DFT results

MS-PBEl gives Ti<sub>2</sub>MoAl<sub>2</sub> in Amm2, no. 38 (remark: doubtful: it includes the strain energy of another functional's geometry) a formation energy per atom of -0.24 eV per atom.